Simulation summary

Compound & Space group & Case & Method & Energy relative to the unstrained structure [meV/atom] & ⟨σ$_∥$⟩ (tension positive) [GPa] \\
\hline
WTiS2Se2 & P-6m2 & -2.4% biaxial strain in the (0001) plane & rev-vdW-DF2 & 16.11 & -5.526 \\